* Mo1 Ta6 (001) (C2/m), 14.5 Å thick layer: DFT-PBEsol DOS near EF (about ±0.2 eV) 1.086 states/eV per atom
* Li6AgZn (R-3m), (10-10) surface, 5.2 Å film: DFT-PBE calculated energy gap 0.00 eV
* As2 Ga7 P2 Sb3 (P1): DFT-PBEsol (remark: doubtful: it includes the strain energy of another functional's geometry) mixing energy relative to Ga7As4Sb3 and Ga7P4Sb3 in the R3 structure 0.795 meV per atom
* Sc3Al2N5 (Immm): DFT-PBEsol calculated maximum gap around the Fermi energy 0.492 eV, calculated E_gap (HOMO-LUMO) 0.492 eV